First-principles data

* CsRbLi2SiO4 (space group P-1): r2SCAN meta-GGA lattice parameter a 5.527 Å, lattice parameter b 5.737 Å, c 8.813 Å, density 4.020 g/cm³, mean nearest-neighbor separation 1.991 Å
* Si2CGe (space group Cmm2): r2SCAN meta-GGA lattice parameter a 6.996 Å, lattice parameter b 14.05 Å, c 4.899 Å, density 3.886 g/cm³, mean nearest-neighbor separation 2.059 Å, shortest C nearest-neighbour distance 1.931 Å
* Nb2CrMn (space group Fm-3m): r2SCAN meta-GGA lattice parameter a 6.135 Å, density 8.423 g/cm³, mean nearest-neighbor separation 2.656 Å
* cinnabar-type HgSe (space group P3221): r²SCAN+D3(BJ) lattice parameter a 4.320 Å, c 9.814 Å, density 8.780 g/cm³, mean nearest-neighbor separation 2.527 Å, shortest Hg nearest-neighbour distance 2.527 Å, maximum distance from Hg to its first-shell neighbors 2.527 Å; vs observed: HgSe (tiemannite, F-43m): density = 8.26 g/cm³ (given as specific gravity of mineral)